GeY₂Sb₂Te₇ (P3m1), -1.5% biaxial strain parallel to (0001) / DFT (LDA) / E(ε) − E(0): 3.628 meV atom⁻¹ / ⟨σ∥⟩ (tension positive): -1.300 GPa
CuAu-ordered GaAlN₂ (P4̄m2) / DFT (LDA) / average volume per atom: 10.7 Å³ per atom
Ge₃Si₃N₈ (Cc), at 5 gigapascals / DFT-r2SCAN / length of lattice vector a: 7.927 Å / unit-cell edge length b: 13.70 Å / unit cell dimension c: 5.733 Å / density: 4.418 g/cc / mean distance to the closest neighbouring atom: 1.739 Å / shortest Si–X distance (X in the first shell): 1.703 Å
NaCuInGaO₄ (P3m1) / SevenNet-0 (machine-learned potential) (remark: without LO-TO splitting) / ω_max(Γ): 693 cm⁻¹